Formula, Symmetry, System, Functional, Remark, γ_surf [J m-2]
hexagonal Al3Ca3PtSn2, #189, "(10-10) surface plane, slab thickness = 12.5 Å", vdW-DF3-opt1, doubtful: it includes the strain energy of another functional's geometry, 1.0